Task: estimate the r²SCAN result for an In atom (bonded to 4 O; 3.42 Å from the defect) at interstitial H (charge -1; as H on metal; nearest metals Ga at 1.6 Å, Zn at 2.0 Å, Ga at 2.7 Å, Ga at 2.8 Å and Zn at 3.0 Å) in a-InGaZnO4 cooled at a rate of 3 × 10¹² K/s (remark: not checked against measurements; a learned potential made the glass; usually not the lowest form at this charge; without the cell's charged background, about 0.2 eV higher per unit of positive charge; with the core hole its sign may differ).
Answer: In 1s binding energy shift in the initial-state approximation, relative to the In mean in the pristine film 0.03 eV and ΔEB(In 1s, initial state) with respect to the same site in the defect-free cell 0.09 eV

Q: What does r2SCAN ΔSCF on r2SCAN+rVV10 geometries give for a C atom (in C12H29HfO4; bonded to H, O and 2 C; C-O 1.46 Å, C-C 1.51 to 1.52 Å) of reacted Hf(OiPr)4 (turned into C12H29HfO4 (with H from the slab, on O)) on α-cristobalite SiO2(101) with 4.9 single silanols per nm² (coverage 0.61 per nm²) (remark: not checked against measurements; other products may be lower)?
A: The core-level C 1s binding-energy shift (relative to C bonded to H, O and 2 C in gaseous Hf(OiPr)4) is 0.29 eV, the initial-state part of the C 1s shift (relative to C bonded to H, O and 2 C in gaseous Hf(OiPr)4) is 0.84 eV and the final-state (screening) part of the C 1s shift (relative to C bonded to H, O and 2 C in gaseous Hf(OiPr)4) is -0.55 eV.